Calculations on the reaction RuCp2* → Ru(cyclo[CCHCHCHCH])(Cp)* + H* on Ru(0001) precovered with 7.5 NH per nm² (supercell area of 1.59 nm²) with rev-vdW-DF2 yield a C-H distance in the transition state (breaking bond) of 1.52 Å, a magnitude of the transition state's imaginary frequency (rigid slab) of 874 cm-1, a net Bader charge on the adsorbate in the transition state of -0.30 e and a zero-point correction to the forward barrier of -0.21 eV.
Calculations on the step in which adsorbed CHCC and adsorbed O react to give adsorbed CCC and adsorbed OH on Mo(111) with rev-vdW-DF2 yield a C-H distance in the transition state (breaking bond) of 1.42 Å, a H-O distance in the transition state (forming bond) of 1.22 Å, a magnitude of the transition state's imaginary frequency (rigid slab) of 1408 cm-1, a net Bader charge on the adsorbate in the transition state of -2.33 e and a zero-point correction to the forward barrier of -0.13 eV.